We ran PBEsol on Ga<sub>3</sub>Y<sub>6</sub>Mg<sub>2</sub>Si [No. 107] (remark: without LO-TO splitting) and found that its highest optical phonon frequency at Γ is 236 cm⁻¹. We ran LDA on LiTiIrSn [F-43m] and found that its B<sub>0</sub> is 174 GPa.